Simulation summary

PBEsol run on Mg/Ta co-substituted Pca2₁ ZrO2 (Mg on 6.25% of cation sites, Ta on 12.5% of cation sites), zero stress, single Zr26Ta4Mg2O64 SQS, homogeneous polarization switching via Pbcm, O ions crossing the cation planes (remark: not checked against measurements) finished: ferroelectric switching barrier = 141.6 meV per formula unit, E_reversed − E_initial (dopants fixed in place) = 4.1 meV per formula unit, half the switched polarization along c = 68.9 μC cm⁻²
r²SCAN+rVV10 run on polar orthorhombic (Pca21) Hf0.5Zr0.5O2 with Y on 12.5% of the cation sites and W on 6.25% of the cation sites, stress-free, one quasi-random Hf13Zr13Y4W2O64 cell, lowest unconstrained path found for polarization reversal in 32 formula units (remark: not checked against measurements) finished: ferroelectric switching barrier = 18.8 meV per formula unit
r²SCAN+rVV10 run on wurtzite-type AlN containing Hf at 6.25% of cation sites and charge-balancing cation vacancies at 2.08% of cation sites, (0001) film, in-plane biaxial strain -3%, a single quasi-random Al44Hf3N48 configuration, best (lowest) unconstrained path found for reversing P in 48 f.u. (remark: not checked against measurements) finished: ferroelectric switching barrier = 83.8 meV per formula unit
LDA run on polar orthorhombic Hf0.5Zr0.5O2 (space group 29) with cation-site Be at 3.12% and compensating O vacancies on 1.56% of the O sublattice, (001) layer under equibiaxial strain of -2%, one Zr16Hf15BeO63 special quasi-random cell, domain-wall-free polarization reversal through the tetragonal phase (remark: not checked against measurements) finished: ferroelectric switching barrier = 31.9 meV per formula unit, E_reversed − E_initial (dopants fixed in place) = 14.2 meV per formula unit, half the switched polarization along c = 51.8 μC cm⁻²
r2SCAN run on Sr-Si co-doped wurtzite AlN with 4.17% Sr and 4.17% Si on the cation sites, no applied stress, one quasirandom Al44Sr2Si2N48 supercell, lowest-energy route found for polarity inversion of 48 f.u., path unconstrained (remark: not checked against measurements) finished: ferroelectric switching barrier = 86.0 meV per formula unit
r²SCAN+rVV10 run on wurtzite-type GaN containing 2.08 at.% substitutional phosphorus on an anion basis, stress: 0, cell: Ga48PN47, polarization switching: homogeneous, path: via layered hexagonal (remark: not checked against measurements) finished: ferroelectric switching barrier = 493.3 meV per formula unit, E_reversed − E_initial (dopants fixed in place) = 0.0 meV per formula unit, half the switched polarization along c = 133.1 μC cm⁻²
PBEsol run on polar orthorhombic ZrO2 (space group 29) with cation-site Er at 6.25% and compensating O vacancies on 1.56% of the O sublattice, (111) film with ε_xx = ε_yy = -2% in the film plane, one Zr30Er2O63 SQS supercell, homogeneous reversal via space group Pbcm, O atoms traversing the cation planes (remark: not checked against measurements) finished: ferroelectric switching barrier = 124.4 meV per formula unit, E_reversed − E_initial (dopants fixed in place) = 7.2 meV per formula unit, half the switched polarization along c = 65.8 μC cm⁻²
PBEsol run on polar orthorhombic Hf0.75Zr0.25O2 (space group 29) with cation-site La at 6.25% and compensating O vacancies on 1.56% of the O sublattice, stress-free, single Hf23Zr7La2O63 special quasirandom structure, collective polarization reversal through the nonpolar tetragonal intermediate (remark: not checked against measurements; the tetragonal structure is distorted) finished: ferroelectric switching barrier = 50.1 meV per formula unit, E_reversed − E_initial (dopants fixed in place) = 40.4 meV per formula unit, half the switched polarization along c = 47.9 μC cm⁻²
PBEsol run on wurtzite-type Al0.75Sc0.25N containing Si at 6.25% of cation sites and charge-balancing cation vacancies at 2.08% of cation sites, (0001) film, in-plane biaxial strain +2%, a single quasi-random Al32Sc12Si3N48 configuration, best (lowest) unconstrained path found for reversing P in 48 f.u. (remark: not checked against measurements) finished: ferroelectric switching barrier = 52.5 meV per formula unit
HSE06 on r²SCAN+rVV10 geometries run on carbon-doped polar orthorhombic Hf0.5Zr0.5O2 (space group Pca2_1), C on 1.56% of anion sites, compensating V_O on 1.56% of O sites, stress-free cell, one SQS of composition Hf16Zr16CO62, uniform +P to -P reversal, polar ↔ spacer layers (remark: not checked against measurements) finished: ferroelectric switching barrier = 45.0 meV per formula unit
r2SCAN run on La/Ta co-substituted Pca2₁ HfO2 (La on 6.25% of cation sites, Ta on 6.25% of cation sites), (001) film, +2% biaxial strain, Hf28La2Ta2O64 SQS cell, homogeneous polarization switching with polar and spacer layers interchanged (remark: not checked against measurements) finished: ferroelectric switching barrier = 3.2 meV per formula unit, E_reversed − E_initial (dopants fixed in place) = -4.1 meV per formula unit, half the switched polarization along c = 39.9 μC cm⁻²
HSE06 on r²SCAN+rVV10 geometries run on polar orthorhombic Hf0.5Zr0.5O2 (space group 29) with cation-site Ca at 6.25% and compensating O vacancies on 3.12% of the O sublattice, (001) film, -2% biaxial strain, Hf15Zr15Ca2O62 SQS cell, homogeneous polarization switching with polar and spacer layers interchanged (remark: not checked against measurements) finished: ferroelectric switching barrier = 61.3 meV per formula unit
r²SCAN+rVV10 run on Li-P co-doped wurtzite GaN with 12.5% Li and 12.5% P on the cation sites, unstressed, one Ga36Li6P6N48 SQS, uniform polarity inversion across the flat-layer hexagonal state (remark: not checked against measurements) finished: ferroelectric switching barrier = 357.7 meV per formula unit, E_reversed − E_initial (dopants fixed in place) = 41.3 meV per formula unit
r²SCAN+rVV10 run on La/Nb co-substituted Pca2₁ ZrO2 (La on 6.25% of cation sites, Nb on 6.25% of cation sites), (001) film with ε_xx = ε_yy = 0% in the film plane, one Zr28La2Nb2O64 SQS supercell, homogeneous reversal via space group Pbcm, O atoms traversing the cation planes (remark: not checked against measurements) finished: ferroelectric switching barrier = 120.6 meV per formula unit, E_reversed − E_initial (dopants fixed in place) = 1.2 meV per formula unit, half the switched polarization along c = 67.8 μC cm⁻²
r²SCAN+rVV10 run on Mg/W co-substituted Pca2₁ HfO2 (Mg on 3.12% of cation sites, W on 3.12% of cation sites), no applied stress, one quasirandom Hf30MgWO64 supercell, lowest-energy route found for polarity inversion of 32 f.u., path unconstrained (remark: not checked against measurements) finished: ferroelectric switching barrier = 56.9 meV per formula unit
HSE06 on r²SCAN+rVV10 geometries run on polar orthorhombic HfO2 (space group 29) with cation-site Be at 3.12% and compensating O vacancies on 1.56% of the O sublattice, (001) layer under equibiaxial strain of 0%, one Hf31BeO63 special quasi-random cell, domain-wall-free polarization reversal through the tetragonal phase (remark: not checked against measurements; the tetragonal structure is distorted) finished: ferroelectric switching barrier = 48.8 meV per formula unit
LDA run on polar orthorhombic Hf0.25Zr0.75O2 (space group 29) with cation-site Sr at 3.12% and compensating O vacancies on 1.56% of the O sublattice, stress-free cell, one SQS of composition Zr24Hf7SrO63, uniform +P to -P reversal, polar ↔ spacer layers (remark: not checked against measurements) finished: ferroelectric switching barrier = 47.2 meV per formula unit, E_reversed − E_initial (dopants fixed in place) = 21.6 meV per formula unit, half the switched polarization along c = 51.5 μC cm⁻²
r²SCAN+rVV10 run on Gd/F co-substituted polar orthorhombic HfO2, Gd at 6.25% of the cation sublattice and F at 3.12% of the anion sublattice, stress-free, single Hf30Gd2O62F2 special quasirandom structure, collective polarization reversal through the nonpolar tetragonal intermediate (remark: not checked against measurements; the tetragonal structure is distorted) finished: ferroelectric switching barrier = 73.8 meV per formula unit, E_reversed − E_initial (dopants fixed in place) = 6.3 meV per formula unit, half the switched polarization along c = 50.0 μC cm⁻²
HSE06 on r²SCAN+rVV10 geometries run on polar orthorhombic Hf0.5Zr0.5O2 (space group 29) with cation-site Sr at 3.12% and compensating O vacancies on 1.56% of the O sublattice, (111) film with ε_xx = ε_yy = +1% in the film plane, one Zr16Hf15SrO63 SQS supercell, homogeneous reversal via space group Pbcm, O atoms traversing the cation planes (remark: not checked against measurements) finished: ferroelectric switching barrier = 176.9 meV per formula unit
r²SCAN+rVV10 run on polar orthorhombic (Pca21) Hf0.5Zr0.5O2 with Zn on 3.12% of the cation sites and compensating vacancies on 1.56% of the O sites, (111) film at 0% biaxial strain, one quasi-random Zr16Hf15ZnO63 cell, uniform polarization reversal with oxygen crossing the cation planes, through Pbcm (remark: not checked against measurements) finished: ferroelectric switching barrier = 144.0 meV per formula unit, E_reversed − E_initial (dopants fixed in place) = 0.9 meV per formula unit, half the switched polarization along c = 66.6 μC cm⁻², spontaneous polarisation normal to the film surface, P_s,⊥ = 38.9 μC cm⁻²
PBEsol run on polar orthorhombic Hf0.5Zr0.5O2 (space group 29) with cation-site Mg at 6.25% and compensating O vacancies on 3.12% of the O sublattice, (001) layer under equibiaxial strain of -2%, one Hf15Zr15Mg2O62 special quasi-random cell, domain-wall-free polarization reversal through the tetragonal phase (remark: not checked against measurements) finished: ferroelectric switching barrier = 27.8 meV per formula unit, E_reversed − E_initial (dopants fixed in place) = 9.9 meV per formula unit, half the switched polarization along c = 50.0 μC cm⁻²
r2SCAN run on polar orthorhombic ZrO2 (space group 29) with cation-site Ga at 6.25% and compensating O vacancies on 1.56% of the O sublattice, (001) film, -3% biaxial strain, Zr30Ga2O63 SQS cell, homogeneous polarization switching with polar and spacer layers interchanged (remark: not checked against measurements) finished: ferroelectric switching barrier = 39.7 meV per formula unit, E_reversed − E_initial (dopants fixed in place) = 32.1 meV per formula unit, half the switched polarization along c = 51.4 μC cm⁻²
LDA run on polar orthorhombic (Pca21) Hf0.5Zr0.5O2 with Sr on 3.12% of the cation sites and Ta on 6.25% of the cation sites, stress-free, one quasi-random Zr15Hf14Ta2SrO64 cell, lowest unconstrained path found for polarization reversal in 32 formula units (remark: not checked against measurements) finished: ferroelectric switching barrier = 42.2 meV per formula unit
HSE06 on r²SCAN+rVV10 geometries run on Sc/Cl co-substituted polar orthorhombic ZrO2, Sc at 6.25% of the cation sublattice and Cl at 3.12% of the anion sublattice, stress-free cell, one SQS of composition Zr30Sc2O62Cl2, uniform +P to -P reversal, polar ↔ spacer layers (remark: not checked against measurements) finished: ferroelectric switching barrier = 47.0 meV per formula unit